Within one-shot HSE06 on r2SCAN+rVV10 orbitals and geometries, a free-standing HfO2 slab (parent phase: tetragonal P42/nmc, orientation: (001), cation layers: 6) (planes indexed using lattice constants 3.6, 3.6, 5.2 Å, after adsorption of 1 HCl on each face of the 25 Å² cell) (remark: not checked against measurements; the film left that phase as it relaxed, and what it became depends on the search; the bare film is only metastable) is found to have a [E(slab + n HCl) − E(bare slab) − n E(HCl)]/n of -2.030 eV.
A surface Si atom (bonded to O and 2 C, and to C of the adsorbate; 1.3 Å below the adsorbate-free surface's top heavy atom) beside reacted NiCp2 (turned into C11H13Ni (with CH3 from the slab, on Si)) on α-cristobalite SiO2(101) surface with 2.4 OSi(CH3)3 and 2.4 OH groups per nm² (surface coverage 0.61 nm⁻²) was studied in PBEsol ΔSCF on r2SCAN+rVV10 geometries (remark: its lab check passed, but had no case like this; one of several forms of this termination; other products may be lower), where its EB(Si 2p3/2) (adsorbate-free surface E_vac = 0, calibrated to one experimental line) equals 105.30 eV and its ΔBE(Si 2p3/2) vs. the substrate peak equals -2.28 eV.
Within r²SCAN, the recoil ejection of Al(OH) from the surface of AlN(10-10), with one OH on each top Al and one H on each top N (kick along the outward normal to the group Al(OH) as a whole, which has 3 Al-N bonds to the surface and whose Al lies 2.16 Å below the highest atom, 0.93 nm² cell at 0 K) (remark: not checked against measurements) is found to have an energy cost of removing a neutral Al(OH) group with both fragment and surface held rigid of 9.78 eV.
Within B3LYP-D4/C-PCM, the intermediate in the aqueous cleavage of the Si-O bond of SiF3-OSi(OH)3 (a cluster model of SiO2) by OH⁻ (no further explicit waters, etchant at 1 mol/L, associative path; at this point: adduct) is found to have a Si–O_LG distance (LG: leaving group) of 1.661 Å.
an MFM capacitor at V = 0 (film: Pca21 Hf0.5Zr0.5O2 (001), both electrodes: TiN (111) with N termination) (8 cation planes thick, ordered alloy, rock-salt TiN strained to fit the film, abrupt single-domain model, polarization counted from cubic fluorite, with 1 O removed for each outermost cation at its top interface, polarized toward the top interface) was studied in r2SCAN+rVV10 (remark: the same calculation in HSE06 missed its lab check; an electrode reconstructed), where its Φn (P pointing away from the interface) equals 1.45 eV, its n-type SBH (polarization into the interface) equals 0.56 eV, its hole SBH at the interface on the tail side of the polarization vector equals 3.11 eV and its Φp (P pointing toward the interface) equals 4.00 eV.
Within rev-vdW-DF2, Si-terminated hexagonal MoSi2(10-11) with subsurface interstitial N (most favorable subsurface site in the top 2.15 Å for the most weakly adsorbed atom at a coverage of 5.6 N atoms per nm² (4 per supercell), the rest left on the surface) (remark: the layer reconstructs the surface, and other reconstructions may be lower; metastable, as a structure with another adatom moved lies lower) is found to have a maximum host displacement Δr_max due to all N atoms in the cell of 0.97 Å and a host-lattice strain energy per cell due to all N atoms of 3.73 eV.
Within r2SCAN molecular dynamics, the recoil ejection of W from the surface of initially bare W(110), then modified (added F: 7.1 per nm²) (kick along the outward normal to the W atom, which has 10 W-W and 2 W-F bonds to the surface and lies 1.55 Å below the highest atom, 0.85 nm² cell at 0 K) (remark: this method missed its lab check on differences between elements' cohesive energies; the free atom's calculated spin isn't the real one's; it probably has to squeeze past another atom) is found to have a minimum recoil energy for the W to leave as WF of 11.7 eV.
the aqueous cleavage of the B-O bond of B(OH)2-OSi(OH)3 (a cluster model of borosilicate glass) by F⁻ (2 further explicit waters, etchant at 1 mol/L, associative path) was studied in DLPNO-CCSD(T)/CBS//B3LYP-D4 plus ωB97M-V/SMD solvation (remark: this method missed its lab check), where its free energy of the pre-reaction complex with respect to the isolated reactants at 25 °C equals -6.1 kJ mol⁻¹, its Gibbs energy of activation Δ‡G for TS1 measured from the isolated reactants (formation of the B-F bond, 25 °C) equals 22.6 kJ mol⁻¹, its ΔGIM relative to the sum of the isolated reactants (adduct intermediate, T = 25 °C) equals -14.0 kJ mol⁻¹, its Gibbs free energy change ΔG on going from the separated reactants to the second TS (B–O scission) at 25 °C equals 59.8 kJ mol⁻¹ and its free energy of the product complex with respect to the isolated reactants at 25 °C equals -8.6 kJ mol⁻¹.
The reaction Et* → CH2=CH2* + H* (ligand's decomposition on a metal; following C2H6 → Et* + H) on uncovered Al(111) surface (1.10 nm² slab cell) was studied in r2SCAN+rVV10 (remark: not checked against measurements), where its reaction energy equals 1.26 eV and its ΔEr to the product at the lowest-energy site found equals 1.05 eV.
The reaction O-H* + InMe3 → O-InMe2* + CH4 (first ligand exchange) on Si(111), with one OH on each top Si atom (1.15 nm² cell) was studied in r2SCAN+rVV10 (remark: its k-points omit Γ, so the gap may be too wide), where its E_HOMO (slab, vs. vacuum, before reaction) equals -4.56 eV, its lowest unoccupied eigenvalue of the slab prior to the step (E_vac = 0) equals -3.25 eV and its E_HOMO (slab, vs. vacuum, after reaction, any gas product removed) equals -4.46 eV.
an interstitial Sn atom in amorphous hydrogenated silicon carbonitride, a-SiCN:H, containing 21 at.% H (charge state +4, EF at midgap, averaged over the lowest-energy site of each cell) was studied in HSE06 on r2SCAN geometries (remark: not checked against measurements; the glass is a bond-switching model; charge or spin leaves the guest in some cells; the guest binds to a flaw of the glass in some cells), where its solution energy relative to a free Sn atom equals 1.80 eV.
An N atom (bonded to 2 C and Zr) of intact adsorbed Zr(NEtMe)4 on Mo(110) (clean surface) (surface coverage 0.65 nm⁻²) was studied in r2SCAN+rVV10, where its r(N-C) equals 1.45 Å, its r(N-Zr) equals 2.11 Å and its height above the topmost non-hydrogen atom of the adsorbate-free surface equals 4.8 Å.